1. Y11Mg9Ag4 intermetallic in Cmmm, no. 65: DFT-r2SCAN magnetic moment 0.00 Bohr magnetons per atom
2. RhPt5Zn4 intermetallic in P4/mmm, no. 123: DFT-r2SCAN magnetic moment 0.17 Bohr magnetons per atom
3. BaCo4Sb2O12 in I4/m: r2SCAN+U magnetic moment 0.00 Bohr magnetons per atom
4. Ba5Si2Te in I4/mcm: DFT-r2SCAN magnetic moment 0.16 Bohr magnetons per atom
5. rubidium mercury niobium bromide Rb2HgNbBr6 in R-3m, no. 166: r2SCAN+rVV10 magnetic moment 0.10 Bohr magnetons per atom
6. C4H12Cl2CoN20 in P4nc: r2SCAN+rVV10 magnetic moment 0.00 Bohr magnetons per atom
7. FeInGaO4 in Imma: r2SCAN+U magnetic moment 0.00 Bohr magnetons per atom
8. Sc2CoZn intermetallic in Cmcm, no. 63: DFT-r2SCAN magnetic moment 0.13 Bohr magnetons per atom
9. strontium cobalt tungstate in P-1, no. 2: r2SCAN+U magnetic moment 0.00 Bohr magnetons per atom
10. Ba5AlRh2O11 in Pnma: DFT-r2SCAN magnetic moment 0.16 Bohr magnetons per atom
11. MnPd15Au4 intermetallic in P4/mmm, no. 123: DFT-r2SCAN magnetic moment 0.38 Bohr magnetons per atom
12. potassium beryllium chromium sulfide KBeCrS3 in Cmcm, no. 63: DFT-r2SCAN magnetic moment 0.00 Bohr magnetons per atom
13. cobalt platinum oxide CoPt3O8 in R-3m, no. 166: r2SCAN+rVV10 magnetic moment 0.00 Bohr magnetons per atom
14. IrCdAsO6 in P-31c, no. 163: DFT-r2SCAN magnetic moment 0.00 Bohr magnetons per atom
15. Sr2AlZrO6 in Fm-3m: DFT-r2SCAN magnetic moment 0.10 Bohr magnetons per atom
16. lead ytterbium copper selenide PbYbCuSe3 in Pnma, no. 62: DFT-r2SCAN magnetic moment 0.00 Bohr magnetons per atom